Pt3Ag2Au (P4/mmm) by PBEsol -> mixing energy relative to PtAu and PtAg in the P4/mmm structure -22.31 meV atom⁻¹